{"formula": "O-site vacancy in an amorphous InGaZnO4 model cooled at 270 K/ps", "case": "168-atom sample no. 5, Fermi level at the conduction band minimum, against ½O2", "xc": "HSE06", "remark": "a learned potential made the glass; not checked against measurements; corrected for the glass's own relaxation", "formation energy at the most stable site (charge +2) [eV]": 2.48}
{"formula": "H_i in a-In-Ga-Zn-O (In:Ga:Zn = 3:2:1)", "case": "174-atom sample no. 5, Fermi level at the conduction band minimum, against ½H2", "xc": "DD-PBE0", "remark": "a learned potential made the glass; not checked against measurements", "formation energy at the most stable site (charge +1) [eV]": -0.52, "formation energy at the most stable site (charge -1, counting only the hydride at -1) [eV]": 0.64}
{"formula": "oxygen vacancy in amorphous In–Ga–Zn–O (In:Ga:Zn = 1:4:1)", "case": "mean over samples, Fermi level at the conduction band minimum, against ½O2", "xc": "r2SCAN", "remark": "a learned potential made the glass; not checked against measurements", "formation energy at the most stable site (charge +2) [eV]": 2.59, "formation energy at the most stable site (charge 0) [eV]": 2.83}
{"formula": "interstitial H in amorphous In-Ga-Zn oxide (In:Ga:Zn = 1:3:6)", "case": "154-atom sample no. 5, Fermi level at the conduction band minimum, against ½H2", "xc": "HSE06", "remark": "a learned potential made the glass; not checked against measurements", "formation energy at the most stable site (charge +1) [eV]": -0.84, "formation energy at the most stable site (charge -1, counting only the hydride at -1) [eV]": 0.54}
{"formula": "a-In-Zn-O (In:Zn = 1:3) containing an H_i defect", "case": "153-atom sample no. 3, Fermi level at the conduction band minimum, against ½H2", "xc": "DD-PBE0", "remark": "a learned potential made the glass; not checked against measurements", "formation energy at the most stable site (charge +1) [eV]": -1.36, "formation energy at the most stable site (charge -1, counting only the hydride at -1) [eV]": 0.62, "formation energy at the most stable site (charge -1, as a hydroxyl beside two trapped electrons) [eV]": 0.55}
{"formula": "H_i in a-In-Ga-Zn-O (In:Ga:Zn = 3:1:2)", "case": "168-atom sample no. 6, Fermi level at the conduction band minimum, against ½H2", "xc": "HSE06 (relaxed in HSE06)", "remark": "a learned potential made the glass; not checked against measurements; includes a lasting rearrangement of the glass", "formation energy at the most stable site (charge -1, as a hydroxyl beside two trapped electrons) [eV]": 0.87}
{"formula": "an O vacancy in amorphous Ga2O3", "case": "180-atom sample no. 6, Fermi level at the conduction band minimum, against ½O2", "xc": "r2SCAN", "remark": "a learned potential made the glass; not checked against measurements", "formation energy at the most stable site (charge 0) [eV]": 3.05}
{"formula": "H_i in a-In-Ga-Zn-O (In:Ga:Zn = 2:1:2)", "case": "161-atom sample no. 5, Fermi level at the conduction band minimum, against ½H2", "xc": "DD-PBE0", "remark": "a learned potential made the glass; not checked against measurements; includes a lasting rearrangement of the glass", "formation energy at the most stable site (charge -1, as a hydroxyl beside two trapped electrons) [eV]": 0.09}